Calculated properties

formula; symmetry; system; theory; remark; calculated band gap [eV]
tetragonal La2Ni2AlSi; P4mm; -; HSE06 hybrid DFT; -; 0.0
orthorhombic Ca2CdSbBi; Cmc2_1; -; r2SCAN meta-GGA; -; 0.5
trigonal Zr2C; P-3m1; -; DFT-LDA; -; 0.0
monoclinic K2Cd2OSe2; C2/m; (010) plane strained biaxially by +3%, remaining dimensions unchanged; HSE06 hybrid DFT; -; 2.1
Ba2CdWO6; I4/m; at 6 GPa; MS-PBEl; -; 3.4
triclinic CaAuF5; P-1; +1% (001) biaxial strain; HSE06 hybrid DFT; -; 4.5
tetragonal SrNiGaGe2; I4mm; constrained to the SrNiSnGe2 lattice; PBEsol+DMFT; -; 0.0
monoclinic FeTaTeSe2; Pm; -; HSE06+D3(BJ); not the ground state; 0.0